{"formula": "stannite Cu2HgGeS4", "sg": "I-42m, #121", "xc": "r2SCAN meta-GGA", "density-of-states mass of the electrons [mₑ]": 0.09, "electron mass in the lightest direction [mₑ]": 0.09, "electron mass in the heaviest direction [mₑ]": 0.11, "electrons' distance to the next band at their edge [eV]": 2.04, "density-of-states mass of the holes [mₑ]": 1.46, "hole mass in the lightest direction [mₑ]": 0.84}